DFT results

crystal  space group  functional  phonon resistivity ρph perpendicular to c at T = 300 K [μΩ cm]  e-ph resistivity at 300 K (I ∥ c) [μΩ cm]  electron-phonon coupling strength λ  electron mean free path (EMFP) at 300 K [nm]
AuNiSb2  No. 164  DFT-r2SCAN  11.35  18.37  0.383  9.753
Mo4GaGe  No. 123  DFT-r2SCAN  56.23  49.89  1.223  2.204